r²SCAN predicts that Zr at the Sc position (ZrSc) (next to 1 As, 3 P and 2 S) in Sc6As2P3S in P-1 (1/18 substitution) has a density of states within about 0.4 eV of the Fermi level of 0.231 states/eV per atom.
r²SCAN predicts that a neutral interstitial C atom (C_{i}) in Cr3HfGe2 in P6_3/mmc (relative to the pure elements, supercell of 36 atoms) (remark: doubtful) has a defect formation energy of 1.3 eV.
HSE06+D3 gives a sheet of SnHf2Se6 in P-31m (3 layers thick) an ionization potential of 6.4 eV.
HSE06 gives VMoCr2O6 in R3 a density of states within about 0.4 eV of the Fermi level of 0.001 states/eV per atom and a largest spin moment on one atom of 2.386 μB.
GGA-PBEsol gives Al2PtCo2IrTi2 in P-4m2 (remark: doubtful: the average over energy may be far from the value at the Fermi level itself, and can even change the other way) a density of states within about 0.4 eV of the Fermi level of 0.624 states/eV per atom.
r²SCAN gives the (110) surface of Sc5Rh4Sn in P4/mmm (6.7 Å film) a density of states within about 0.2 eV of the Fermi level of 0.619 states/eV per atom.
r²SCAN predicts that Ni2ZrGe3 in I4/mmm has a density of states within about 0.4 eV of the Fermi level of 0.390 states/eV per atom.
GGA-PBEsol predicts that BaIrGe in P213 has an energy of formation of -0.5 eV per atom.
r²SCAN predicts that the (11-20) surface of Cd2HgSe2Te in P3m1 (8.8 Å film) has a surface energy of 0.2 J/m².
GGA-PBEsol gives the (100) facet of CuAg2PS4 in I-4 (d_slab = 11.1 Å) an electron affinity of 4.2 eV.
MACE-MPA-0 (machine-learned potential) predicts that the (100) surface of Ba2Sc2Sb2P in I4/mmm (9.8 Å film) has a surface energy of 0.6 J/m².
GGA-PBEsol gives a neutral missing In atom (VIn) (next to 12 In) in ordered In0.875Al0.125 in Fm-3m (simulation box of 32 atoms) (remark: doubtful) a density of states within about 0.4 eV of the Fermi level of 0.552 states/eV per atom.